First-principles data

crystal, space group, functional, remark, mean electronic relative permittivity, long-wavelength refractive index (mean over directions)
ordered LiZnAs0.75P0.25, No. 215, DFT (PBEsol), doubtful, 11.96, 3.459